{"compound": "thermal ALD of Mo on Mo(111) from MoO2Cl2, then B2H6", "system": "doses: 10 Pa for 2 s then 100 Pa for 10 s, with 5 s purges", "method": "a mean-field microkinetic model on r²SCAN+rVV10//rev-vdW-DF2 (worse than guessing on published processes)", "remark": "this model missed its lab check; a real surface may go on oxidising; saturation is unsure, as dense layers rebuild the surface; no growth of Mo, with solid B6O favoured; that may be false, as this functional puts deposition too far uphill", "net growth per cycle (GPC) of Mo at 200 °C [atoms/nm²]": 0.00, "net growth per cycle (GPC) of Mo at 300 °C [atoms/nm²]": 0.00, "net growth per cycle (GPC) of Mo at 400 °C [atoms/nm²]": 0.0092}